Simulation summary

1. alpha-AlF3, Rh-on-Al substitution (RhAl): DD-RSH-CAM (remark: this charge state isn't settled) nearest-neighbour Rh–F distance, charge state +4 1.78 Å, magnitude of the Rh displacement from its lattice site for defect charge +4 0.01 Å, nearest-neighbour Rh–F distance, charge state +2 1.77 Å, magnitude of the Rh displacement from its lattice site for defect charge +2 0.01 Å, nearest-neighbour Rh–F distance, charge state +1 1.85 Å, magnitude of the Rh displacement from its lattice site for defect charge +1 0.00 Å